DFT results

| formula | symmetry | system | theory | CBM depth below vacuum [eV] |
|---|---|---|---|---|
| (001) orthorhombic Ta₃N₅ surface | - | slab thickness = 5.1 Å | LDA | 4.6 |
| (010) SnCd₂O₄ surface | Pbam, No. 55 | slab thickness = 15.2 Å | PBE | 5.4 |
| (110) BeTe surface | F4̄3m, No. 216 | slab thickness = 6.0 Å | LDA | 4.6 |
| (112̄0) ordered Cd₀.₅Zn₀.₅S surface | P3m1, No. 156 | slab thickness = 6.0 Å | LDA | 4.3 |